Task: estimate the DFT (r2SCAN) result for neutral Bi on the Ge site (Bi$_\text{Ge}$) (site 1 of 2) in Ge$_{2}$BiSbSe$_{5}$ (Cm, no. 8) (36-atom simulation cell).
Answer: mean radial displacement of the defect's first coordination shell (positive outward) 0.073 angstrom and largest displacement magnitude among host-lattice atoms 0.156 angstrom

Task: estimate the DFT (r2SCAN) result for orthorhombic LaTiO3 (Pnma) (remark: doubtful).
Answer: DOS near E$_{F}$ (about ±0.4 eV) 0.491 states/eV per atom

Task: estimate the hybrid DFT (HSE06) result for In$_{5}$AlP$_{5}$Sb (P3m1, no. 156).
Answer: calculated energy of the lowest unoccupied state relative to the highest occupied state 0.142 eV and calculated maximum bandgap in the neighbourhood of the Fermi energy 0.252 eV

Task: estimate the DFT-PBEsol result for a neutral missing Zn atom (v$_\text{Zn}$) (site 1 of 4) in Hg$_{2}$Zn$_{4}$S$_{3}$Se$_{3}$ (P1, no. 1) (24-atom host supercell, chemical potentials taken from the elemental phases) (remark: doubtful).
Answer: defect formation energy 3.26 eV

Task: estimate the r²SCAN+D3(BJ)-ATM result for neutral P on the N site (P$_\text{N}$) (site 1 of 2) in Ga$_{6}$N$_{2}$P$_{3}$As (P3m1, no. 156) (36-atom host supercell, chemical potentials taken from the elemental phases).
Answer: defect formation energy -1.03 eV

Task: estimate the DFT (r2SCAN) result for Ca$_{2}$NbN$_{3}$ (Cmc2$_{1}$, no. 36).
Answer: ΔE$_{f}$ -1.41 eV atom⁻¹

Q: What does PET-OMat-S (machine-learned potential) give for Sn3HgMg4S6Te2 (I4mm)?
A: The highest Γ-point phonon frequency of the simulation cell is 330.8 cm-1.

Task: estimate the DFT-PBEsol result for the Na$_{2}$PtSe$_{2}$ (100) surface (Cmc2$_{1}$, no. 36) (thickness t = 3.7 Å).
Answer: surface energy 0.63 J m⁻²

Task: estimate the r²SCAN+SOC result for Zr3AlC (Cmcm).
Answer: DOS near E$_{F}$ (about ±0.4 eV) 0.641 states/eV per atom

Task: estimate the DFT (r2SCAN) result for a neutral Pd vacancy (site 1 of 4) in MgFe2Pd9 (P4/mmm) (48-atom cell).
Answer: mean radial displacement of the defect's first coordination shell (positive outward) -0.031 angstrom and largest displacement magnitude among host-lattice atoms 0.070 angstrom

Task: estimate the optB86b-vdW result for MnRhCoGe (F$\bar{4}$3m, no. 216).
Answer: ΔE$_{f}$ -0.28 eV atom⁻¹

Task: estimate the hybrid DFT (HSE06) result for the IrAl$_{3}$ (0001) surface (P6$_{3}$/mmc, no. 194) (thickness t = 7.7 Å) (remark: doubtful: it includes the strain energy of another functional's geometry).
Answer: surface energy 1.64 J m⁻²